Computed values

Within r2SCAN+rVV10 with HSE06 band edges, a BeSe (110)/orthorhombic BaTiO3 (100) junction is found to have a valence band step from BaTiO3 to BeSe of 1.51 eV and a conduction band step from BaTiO3 to BeSe of 1.33 eV.